Simulation summary

Task: estimate the HSE06 result for Si substituting for Ga (Si_{Ga}) in LaGa (C2/c, #15) (substituted fraction x = 1/14).
Answer: density of states within about 0.4 eV of the Fermi level 0.697 states/eV per atom

Q: What does PBEsol give for a neutral Al-on-N antisite (site 1 of 2) in Ti5Al2N3 (R-3m) (40-atom cell)?
A: The density of states within about 0.4 eV of the Fermi level is 0.450 states/eV per atom.

Q: What does GAM give for a neutral native Ag interstitial (Agᵢ) in La₂YAg (C2/m, #12) (simulation box of 32 atoms)?
A: The density of states within about 0.4 eV of the Fermi level is 1.439 states/eV per atom.

Q: What does r2SCAN give for a neutral Sn monovacancy (V_{Sn}) in Pt₉AlSn₂ (P4/mmm, #123) (simulation box of 24 atoms)?
A: The density of states within about 0.4 eV of the Fermi level is 0.606 states/eV per atom.

Task: estimate the r2SCAN result for a neutral Zn vacancy (site 4 of 4) in YSc3Zn8 (P3m1) (36-atom cell).
Answer: density of states within about 0.4 eV of the Fermi level 0.725 states/eV per atom

Q: What does r2SCAN give for a neutral Sr-on-Y antisite (site 3 of 3) in SrY3In4 (P4/mmm) (32-atom cell)?
A: The density of states within about 0.4 eV of the Fermi level is 0.537 states/eV per atom.

Task: estimate the PBEsol result for Ge substituting for Ga (Ge_{Ga}) in Zn₂Ga (I4/mmm, #139) (substituted fraction x = 1/9).
Answer: density of states within about 0.4 eV of the Fermi level 0.290 states/eV per atom

Q: What does LDA give for Y5Ir3 (P63/mcm)?
A: The density of states within about 0.4 eV of the Fermi level is 0.708 states/eV per atom.

Q: What does HISS give for Ba₂Ag₃In₆ (P31m, #157)?
A: The density of states within about 0.4 eV of the Fermi level is 0.405 states/eV per atom.

Q: What does PBEsol give for a neutral In monovacancy (V_{In}) in Mn₂Pd₄InSn (R3̄m, #166) (simulation box of 32 atoms)?
A: The density of states within about 0.4 eV of the Fermi level is 0.507 states/eV per atom, the spin polarisation near the Fermi level is -15.64 % and the largest spin moment on one atom is 4.045 μB.

Q: What does PBEsol give for Sr4Pd6Zn2Al7Ga (I-42m)?
A: The density of states within about 0.4 eV of the Fermi level is 0.545 states/eV per atom and the energy of mixing from Sr2Pd3ZnGa4 and Sr2Pd3ZnAl4 in the P-4m2 structure is 5.762 meV/atom.

Task: estimate the optB86b-vdW result for neutral antisite Y on the Au sublattice (Y_{Au}) in Y₂Rh₃Au (R3̄m, #166) (simulation box of 24 atoms).
Answer: density of states within about 0.4 eV of the Fermi level 0.787 states/eV per atom

Q: What does HSE12s give for VRuCoSi3 (R3m)?
A: The density of states within about 0.4 eV of the Fermi level is 0.347 states/eV per atom.

Task: estimate the SG4 result for Al at a substitutional site (Al_{Cu}) in hcp Cu (biaxial ε_∥ = +1.5% on (0001), doping level 1/36) (remark: doubtful).
Answer: density of states within about 0.4 eV of the Fermi level 0.336 states/eV per atom

Task: estimate the r2SCAN result for a neutral Ta vacancy in TaRuCo2 (I4/mmm) (32-atom cell).
Answer: density of states within about 0.4 eV of the Fermi level 1.119 states/eV per atom

Task: estimate the HSE06 result for As substituting for P (As_{P}) (next to 4 Nb, 4 P and 1 Ta) in TaNbSi₂P₂ (P4mm, #99) (substituted fraction x = 1/16).
Answer: density of states within about 0.4 eV of the Fermi level 0.187 states/eV per atom